We ran r²SCAN on La6NbO12 [R-3, #148] and found that its average vibrational frequency of the lanthanum atoms is 121 cm⁻¹, its average vibrational frequency of the niobium atoms is 203 cm⁻¹ and its average vibrational frequency of the oxygen atoms is 332 cm⁻¹.